Calculated properties

Crystal	Symmetry	Functional	Volume [Å³ per atom]
K4Na2SbBi	P-6m2	HSE06	38.8
CuRh4Mo	I422	r2SCAN	14.4